1. ZrPtSe2Te2 [P3m1], iodine atom occupying a selenium lattice site (next to 3 Zr), 1/8 substitution: DFT (LDA) electronic density of states near the Fermi level (within about 0.4 eV) 0.330 states/eV per atom
2. Rb3O4F [I4/mmm]: r²SCAN+D3(BJ) electronic density of states near the Fermi level (within about 0.2 eV) 1.440 states/eV per atom
3. In3Te(110) surface [P4/mmm], 13.9 Å thick film: HSE03 work function φ 4.05 eV
4. La4InGe [P21/m]: r²SCAN+SOC electronic density of states near the Fermi level (within about 0.4 eV) 1.027 states/eV per atom
5. Sr3Al2O6 [I4/mmm], (101) surface, 11.0 Å film: DFT-PBEsol γ_surf 0.98 J/m2
6. IrAsTe [P213], neutral Ir-on-As antisite, 48-atom cell, from the pure elements: DFT-HSE06 (remark: doubtful: it includes the strain energy of another functional's geometry) E_form 2.96 eV
7. Mg8Ru3RhIr2Au2 [Pm]: DFT-r2SCAN average volume per atom 15.2 Å³/atom
8. MnFeGe(100) surface [Pnma], 12.8 Å thick film: PBEsol+DMFT largest paramagnetic-state d-shell local moment at long times 3.525 μ_B, largest instantaneous d-shell magnetic moment 3.661 μ_B
9. Co4IrAl5 [C2/m]: SevenNet-l3i5 (machine-learned potential) average volume per atom 12.1 Å³/atom
10. RbCrSe2 [P-3m1], (11-20) surface, 7.6 Å film: rSCAN ionization potential 3.51 eV
11. CdSn3O4 [P21/m]: r²SCAN+D3(BJ) a-axis lattice constant 7.355 Å, b-axis lattice constant 4.019 Å, c-axis length 9.399 Å
12. GdTlS2 [R-3m], neutral vacancy on the sulfur sublattice, pure-element reservoirs, 28-atom supercell: DFT-HSE06 (remark: doubtful: it includes the strain energy of another functional's geometry) E_form 4.04 eV
13. AcTlI, neutral thallium antisite on the iodine site in a sheet, pure-element reservoirs, 24-atom supercell: DFT-r2SCAN E_form 4.08 eV
14. Ba2IrO6 [P63mc], platinum atom occupying an iridium lattice site, 1/4 substitution: DFT-r2SCAN electronic density of states near the Fermi level (within about 0.4 eV) 0.641 states/eV per atom
15. Cd2ZnS2Te [Imm2]: PET-MAD-S 1.6 (machine-learned potential) bulk elastic modulus 54 GPa
16. TaMoSi2C4 [P3m1]: r²SCAN-L (remark: doubtful: it includes the strain energy of another functional's geometry) formation enthalpy 0.05 eV per atom
17. TiAuAlGa [Pmmm]: MS0 (remark: doubtful: it includes the strain energy of another functional's geometry) energy of mixing ΔE_mix (reference states: TiAuAl2 and TiAuGa2, both in space group P4/mmm) -10.24 meV atom⁻¹
18. rutile VO2 [P42/mnm], yttrium atom occupying a vanadium lattice site, 1/8 substitution: DFT-r2SCAN electronic density of states near the Fermi level (within about 0.4 eV) 0.355 states/eV per atom, spin polarization near E_F 99.16 %, net spin magnetic moment per cell 6 μ_B, maximum spin magnetic moment on a single atom 0.940 μ_B
19. WTi3Mo2C6 [C2/m]: PET-OMat-S (machine-learned potential) formation enthalpy -0.48 eV per atom
20. YGa2Sb [P4/mmm], bismuth atom occupying an antimony lattice site, 1/8 substitution: DFT-r2SCAN ΔE_sub 0.39 eV
21. L10 VRh(110) surface, 15.3 Å thick film: DFT-r2SCAN nearest-neighbor distance averaged over all atoms 2.587 Å, extent of the slab's atomic coordinates along the surface normal 13.44 Å, minimum atomic pair distance r_min 2.477 Å
22. Li3LaNb4O12 [Im-3], silver atom occupying a lithium lattice site, 1/6 substitution: DFT-PBEsol electronic density of states near the Fermi level (within about 0.4 eV) 0.197 states/eV per atom
23. Ir3In7 [Im-3m], ruthenium atom occupying an iridium lattice site, 1/12 substitution: DFT-HSE06 calculated occupied-unoccupied gap 0.000 eV
24. Ba6Au3SbAs2 [Immm]: MGGAC (remark: doubtful) average electron effective mass 0.20 m_0